Calculated properties

* Pb4As2O (I4mm, #107): MACE-MPA-0 (machine-learned potential) lowest optical phonon at the zone centre (negative if imaginary) -63.53 cm⁻¹
* HfTaSi2C4 (P3m1, #156): PET-OMat-S (machine-learned potential) lowest optical phonon at the zone centre (negative if imaginary) 47.55 cm⁻¹
* W4V3 (R-3m): SevenNet-0 (machine-learned potential) lowest optical phonon at the zone centre (negative if imaginary) 71.36 cm⁻¹
* Fe2NiZnC (P4/mmm, #123): PET-OMat-S (machine-learned potential) lowest optical phonon at the zone centre (negative if imaginary) 142.3 cm⁻¹